non-crystalline Te-Ge-Se (28 at.% Ge and 24 at.% Se, balance Te) / r2SCAN+rVV10 (remark: a learned potential made the glass) / cv (harmonic, 100 K): 0.186 kJ/(kg K) / cv (harmonic, 150 K): 0.214 kJ/(kg K) / cv (harmonic, 200 K): 0.227 kJ/(kg K) / cv (harmonic, 250 K): 0.234 kJ/(kg K) / cv (harmonic, 300 K): 0.238 kJ/(kg K) / cv (harmonic, 400 K): 0.242 kJ/(kg K)
non-crystalline hafnium lanthanum aluminum oxide (Hf0.76La0.14Al0.1O1.88) / r2SCAN+rVV10 (remark: a learned potential made the glass) / cv (harmonic, 100 K): 0.124 kJ/(kg K) / cv (harmonic, 150 K): 0.183 kJ/(kg K) / cv (harmonic, 200 K): 0.230 kJ/(kg K) / cv (harmonic, 250 K): 0.265 kJ/(kg K) / cv (harmonic, 300 K): 0.290 kJ/(kg K) / cv (harmonic, 400 K): 0.323 kJ/(kg K)
amorphous La50Ti50 oxide / r2SCAN+rVV10 (remark: a learned potential made the glass) / cv (harmonic, 100 K): 0.195 kJ/(kg K) / cv (harmonic, 150 K): 0.286 kJ/(kg K) / cv (harmonic, 200 K): 0.355 kJ/(kg K) / cv (harmonic, 250 K): 0.404 kJ/(kg K) / cv (harmonic, 300 K): 0.440 kJ/(kg K) / cv (harmonic, 400 K): 0.485 kJ/(kg K)
a-W-Ti (22 at.% Ti, balance W) / r²SCAN (remark: a learned potential made the glass; some cells are partly ordered) / cv (harmonic, 100 K): 0.109 kJ/(kg K) / cv (harmonic, 150 K): 0.133 kJ/(kg K) / cv (harmonic, 200 K): 0.144 kJ/(kg K) / cv (harmonic, 250 K): 0.150 kJ/(kg K) / cv (harmonic, 300 K): 0.154 kJ/(kg K) / cv (harmonic, 400 K): 0.157 kJ/(kg K)
amorphous Si42Ge27Te31 / r2SCAN+rVV10 (remark: a learned potential made the glass) / cv (harmonic, 500 K): 0.337 kJ/(kg K) / cv (harmonic, 600 K): 0.342 kJ/(kg K)
non-crystalline boron germanium silicon oxide (Ge/(B+Ge+Si) = 0.36, Si/(B+Ge+Si) = 0.2) / r2SCAN+rVV10 (remark: a learned potential made the glass) / cv (harmonic, 100 K): 0.260 kJ/(kg K) / cv (harmonic, 150 K): 0.378 kJ/(kg K) / cv (harmonic, 200 K): 0.478 kJ/(kg K) / cv (harmonic, 250 K): 0.563 kJ/(kg K) / cv (harmonic, 300 K): 0.636 kJ/(kg K) / cv (harmonic, 400 K): 0.748 kJ/(kg K)
non-crystalline Ge-Se-Sb (34 at.% Se and 19 at.% Sb, balance Ge) / r2SCAN+rVV10 (remark: a learned potential made the glass) / cv (harmonic, 500 K): 0.291 kJ/(kg K) / cv (harmonic, 600 K): 0.293 kJ/(kg K)
non-crystalline AlSiBaON (24.5 at.% Al, 14.8 at.% Si, 3 at.% Ba, 34.6 at.% O and 23.1 at.% N) / r2SCAN+rVV10 (remark: a learned potential made the glass) / cv (harmonic, 500 K): 0.863 kJ/(kg K) / cv (harmonic, 600 K): 0.914 kJ/(kg K)
non-crystalline AlYSrON (23 at.% Al, 13.6 at.% Y, 6 at.% Sr, 50.5 at.% O and 6.9 at.% N) / r2SCAN+rVV10 (remark: a learned potential made the glass) / cv (harmonic, 500 K): 0.667 kJ/(kg K) / cv (harmonic, 600 K): 0.693 kJ/(kg K)
non-crystalline GeSe2 / r2SCAN+rVV10 (remark: a learned potential made the glass) / cv (harmonic, 100 K): 0.215 kJ/(kg K) / cv (harmonic, 150 K): 0.261 kJ/(kg K) / cv (harmonic, 200 K): 0.285 kJ/(kg K) / cv (harmonic, 250 K): 0.298 kJ/(kg K) / cv (harmonic, 300 K): 0.305 kJ/(kg K) / cv (harmonic, 400 K): 0.313 kJ/(kg K)
a-Co-Fe-Hf (21 at.% Fe and 12 at.% Hf, balance Co) / r²SCAN (remark: a learned potential made the glass; some cells are partly ordered) / cv (harmonic, 100 K): 0.201 kJ/(kg K) / cv (harmonic, 150 K): 0.263 kJ/(kg K) / cv (harmonic, 200 K): 0.293 kJ/(kg K) / cv (harmonic, 250 K): 0.309 kJ/(kg K) / cv (harmonic, 300 K): 0.319 kJ/(kg K) / cv (harmonic, 400 K): 0.329 kJ/(kg K)
non-crystalline Se-As-Ge-Si (27 at.% As, 21 at.% Ge and 18 at.% Si, balance Se) / r2SCAN+rVV10 (remark: a learned potential made the glass) / cv (harmonic, 100 K): 0.225 kJ/(kg K) / cv (harmonic, 150 K): 0.280 kJ/(kg K) / cv (harmonic, 200 K): 0.311 kJ/(kg K) / cv (harmonic, 250 K): 0.329 kJ/(kg K) / cv (harmonic, 300 K): 0.340 kJ/(kg K) / cv (harmonic, 400 K): 0.352 kJ/(kg K)
non-crystalline Na6.1O62.5K6.7Ba3.8P20.9 / r2SCAN+rVV10 (remark: a learned potential made the glass) / cv (harmonic, 100 K): 0.319 kJ/(kg K) / cv (harmonic, 150 K): 0.434 kJ/(kg K) / cv (harmonic, 200 K): 0.523 kJ/(kg K) / cv (harmonic, 250 K): 0.593 kJ/(kg K) / cv (harmonic, 300 K): 0.650 kJ/(kg K) / cv (harmonic, 400 K): 0.736 kJ/(kg K)
amorphous Hf50La39Zr11 oxynitride with 13% N / r2SCAN+rVV10 (remark: a learned potential made the glass) / cv (harmonic, 100 K): 0.137 kJ/(kg K) / cv (harmonic, 150 K): 0.197 kJ/(kg K) / cv (harmonic, 200 K): 0.242 kJ/(kg K) / cv (harmonic, 250 K): 0.274 kJ/(kg K) / cv (harmonic, 300 K): 0.296 kJ/(kg K) / cv (harmonic, 400 K): 0.325 kJ/(kg K)
a-Ni-Co-P (25 at.% Co and 6 at.% P, balance Ni) / r²SCAN (remark: a learned potential made the glass; some cells are partly ordered) / cv (harmonic, 100 K): 0.238 kJ/(kg K) / cv (harmonic, 150 K): 0.321 kJ/(kg K) / cv (harmonic, 200 K): 0.364 kJ/(kg K) / cv (harmonic, 250 K): 0.387 kJ/(kg K) / cv (harmonic, 300 K): 0.401 kJ/(kg K) / cv (harmonic, 400 K): 0.416 kJ/(kg K)
amorphous Si41Na32Al27 oxide / r2SCAN+rVV10 (remark: a learned potential made the glass) / cv (harmonic, 500 K): 1.02 kJ/(kg K) / cv (harmonic, 600 K): 1.07 kJ/(kg K)
non-crystalline indium zinc tin hafnium oxide (Zn/(In+Zn+Sn+Hf) = 0.22, Sn/(In+Zn+Sn+Hf) = 0.18, Hf/(In+Zn+Sn+Hf) = 0.09) / r2SCAN+rVV10 (remark: a learned potential made the glass) / cv (harmonic, 500 K): 0.425 kJ/(kg K) / cv (harmonic, 600 K): 0.437 kJ/(kg K)
amorphous C67Si22H11 at 2.117 g/cm³ / r2SCAN+rVV10 (remark: a learned potential made the glass) / cv (harmonic, 500 K): 1.18 kJ/(kg K) / cv (harmonic, 600 K): 1.29 kJ/(kg K)
amorphous Hf40Y28Ta27La5 oxide / r2SCAN+rVV10 (remark: a learned potential made the glass) / cv (harmonic, 500 K): 0.361 kJ/(kg K) / cv (harmonic, 600 K): 0.373 kJ/(kg K)
amorphous Fe65B29P6 / r²SCAN (remark: a learned potential made the glass) / cv (harmonic, 500 K): 0.558 kJ/(kg K) / cv (harmonic, 600 K): 0.571 kJ/(kg K)
amorphous Ta91Ti9 oxide / r2SCAN+rVV10 (remark: a learned potential made the glass) / cv (harmonic, 500 K): 0.364 kJ/(kg K) / cv (harmonic, 600 K): 0.377 kJ/(kg K)
non-crystalline sodium silicon aluminum oxide (Si/(Na+Si+Al) = 0.34, Al/(Na+Si+Al) = 0.32) / r2SCAN+rVV10 (remark: a learned potential made the glass) / cv (harmonic, 100 K): 0.334 kJ/(kg K) / cv (harmonic, 150 K): 0.499 kJ/(kg K) / cv (harmonic, 200 K): 0.630 kJ/(kg K) / cv (harmonic, 250 K): 0.735 kJ/(kg K) / cv (harmonic, 300 K): 0.820 kJ/(kg K) / cv (harmonic, 400 K): 0.943 kJ/(kg K)
non-crystalline silicon boron sodium oxide (B/(Si+B+Na) = 0.27, Na/(Si+B+Na) = 0.22) / r2SCAN+rVV10 (remark: a learned potential made the glass) / cv (harmonic, 500 K): 1.05 kJ/(kg K) / cv (harmonic, 600 K): 1.12 kJ/(kg K)
a-Zr-Ni (22 at.% Ni, balance Zr) / r²SCAN (remark: a learned potential made the glass) / cv (harmonic, 500 K): 0.292 kJ/(kg K) / cv (harmonic, 600 K): 0.294 kJ/(kg K)
non-crystalline Si25.46O64.04B7.06Na2.64Al0.8 / r2SCAN+rVV10 (remark: a learned potential made the glass) / cv (harmonic, 100 K): 0.288 kJ/(kg K) / cv (harmonic, 150 K): 0.438 kJ/(kg K) / cv (harmonic, 200 K): 0.566 kJ/(kg K) / cv (harmonic, 250 K): 0.674 kJ/(kg K) / cv (harmonic, 300 K): 0.767 kJ/(kg K) / cv (harmonic, 400 K): 0.912 kJ/(kg K)
non-crystalline aluminum lanthanum oxide (Al0.75La0.25O1.5) / r2SCAN+rVV10 (remark: a learned potential made the glass) / cv (harmonic, 500 K): 0.676 kJ/(kg K) / cv (harmonic, 600 K): 0.706 kJ/(kg K)
a-Ti-Cu-B (29 at.% Cu and 21 at.% B, balance Ti) / r²SCAN (remark: a learned potential made the glass) / cv (harmonic, 100 K): 0.256 kJ/(kg K) / cv (harmonic, 150 K): 0.356 kJ/(kg K) / cv (harmonic, 200 K): 0.416 kJ/(kg K) / cv (harmonic, 250 K): 0.455 kJ/(kg K) / cv (harmonic, 300 K): 0.480 kJ/(kg K) / cv (harmonic, 400 K): 0.510 kJ/(kg K)
non-crystalline Se-Ga-Ge (26 at.% Ga and 12 at.% Ge, balance Se) / r2SCAN+rVV10 (remark: a learned potential made the glass) / cv (harmonic, 500 K): 0.322 kJ/(kg K) / cv (harmonic, 600 K): 0.324 kJ/(kg K)
non-crystalline AlLaON (29.6 at.% Al, 14.6 at.% La, 34.6 at.% O and 21.2 at.% N) / r2SCAN+rVV10 (remark: a learned potential made the glass) / cv (harmonic, 100 K): 0.180 kJ/(kg K) / cv (harmonic, 150 K): 0.280 kJ/(kg K) / cv (harmonic, 200 K): 0.363 kJ/(kg K) / cv (harmonic, 250 K): 0.429 kJ/(kg K) / cv (harmonic, 300 K): 0.480 kJ/(kg K) / cv (harmonic, 400 K): 0.548 kJ/(kg K)
amorphous C70Si23H7 at 2.629 g/cm³ / r2SCAN+rVV10 (remark: a learned potential made the glass) / cv (harmonic, 500 K): 1.13 kJ/(kg K) / cv (harmonic, 600 K): 1.25 kJ/(kg K)
amorphous Ga70Si30 oxide / r2SCAN+rVV10 (remark: a learned potential made the glass) / cv (harmonic, 500 K): 0.670 kJ/(kg K) / cv (harmonic, 600 K): 0.701 kJ/(kg K)
non-crystalline aluminum hafnium oxide (Hf/(Al+Hf) = 0.4) / r2SCAN+rVV10 (remark: a learned potential made the glass) / cv (harmonic, 500 K): 0.503 kJ/(kg K) / cv (harmonic, 600 K): 0.526 kJ/(kg K)